[DFT (r2SCAN)] Ca3Pd3Ga8 [Immm]: atomic volume = 18.6 Å³ per atom
[r2SCAN+rVV10] C2S4O6F4 [P21/c]: atomic volume = 13.9 Å³ per atom
[DFT (r2SCAN)] Sr2TeCl2 [P-3m1]: modulus of rigidity = 18 GPa, Young's modulus = 45 GPa
[derived from the RPA on formation and cohesion (on r2SCAN's orbitals)] La3Ga3Al2SnO14 [P321]: RPA formation energy per O atom = -4.83 eV
[DFT (r2SCAN)] Th2NiP2(10-11) [P63/mmc], spin polarization neglected: surface energy = 1.53 J m⁻²
[hybrid DFT (HSE06)] PaV3O6 [R3]: theoretical bandgap energy = 1.21 eV
[DFT (r2SCAN)] Fe4Ir [R-3m]: bulk modulus = 207 GPa
[G0W0@r2SCAN (with r2SCAN's spin-orbit coupling added)] CaW2O7 [Cmc21]: theoretical minimum direct band gap (G0W0+SOC) = 3.71 eV, theoretical energy of the minimum direct gap above E_g in G₀W₀ with SO coupling = 0.53 eV
[DFT (r2SCAN)] Y3CS2 [Immm]: atomic volume = 19.8 Å³ per atom
[r2SCAN+DMFT at 600 K with a fixed double counting, paramagnetic] LaNi2Al3 [P6/mmm], double counting: fixed, bands: r2scan, kelvin: 600: theoretical paramagnetic-phase band gap from dynamical mean-field theory = 0.0 eV, ratio of the DMFT effective mass to the band mass = 1.12, linear specific-heat coefficient γ (DMFT, per f.u.) = 8.9 mJ/(mol K²), largest persistent on-site moment along one axis in the paramagnetic DMFT solution = 0.05 μB, maximum root-mean-square z component of the instantaneous local moment in DMFT = 0.95 μB
[r2SCANh] ordered Sr0.2Ca0.8O [C2/m]: theoretical bandgap energy = 4.95 eV
[DFT (r2SCAN)] ErZnAsO(103) [P4/nmm] (remark: may be polar): surface energy = 0.96 J m⁻²
[AFQMC on the volume (with the RPA's size correction)] Al2SiS [I-42d]: B_0 (AFQMC) = 72.9 GPa, equilibrium volume V_0 from auxiliary-field QMC = 21.65 Å³ per atom, relative change in cell volume on going from DFT to auxiliary-field QMC = 0.0 %
[DFT (r2SCAN)] LiSiB [F-43m], (111) surface (remark: may be polar): surface energy = 1.88 J m⁻²
[r2SCAN+DMFT at 600 K with a fixed double counting, paramagnetic] Fe6CoSi [R3m], double counting: fixed, bands: r2scan, kelvin: 600: theoretical paramagnetic-phase band gap from dynamical mean-field theory = 0.0 eV, largest persistent on-site moment along one axis in the paramagnetic DMFT solution = 2.26 μB, maximum root-mean-square z component of the instantaneous local moment in DMFT = 2.57 μB
[DFT-PBEsol] Nb6Fe7 [R-3m]: atomic volume = 13.5 Å³ per atom